Q: What does PBEsol give for Lu2AgTl (Fm-3m) (at 1.5 GPa) (remark: without LO-TO splitting)?
A: The highest zone-center phonon frequency is 108 cm⁻¹.

Q: What does PET-OMat-S (machine-learned potential) give for KLaTi2O6 (I-42m, #121)?
A: The volume is 12.2 Å³ per atom.

Q: What does PBE give for Na3Cu5O4 (Cm, #8) (-2.4% biaxial strain in the (001) plane)?
A: The theoretical smallest direct gap is 0.722 eV.

Task: estimate the GFN1-xTB (tight binding) result for NbMoSSe3 (P3m1, #156) (+0.5% biaxial strain in the (0001) plane) (remark: doubtful: it relaxed to a cell whose proportions differ from the given one's by over 8%).
Answer: density of states within about 0.2 eV of the Fermi level 0.788 states/eV per atom, energy relative to the unstrained cell 0.464 meV/atom and mean in-plane stress, positive in tension 0.679 GPa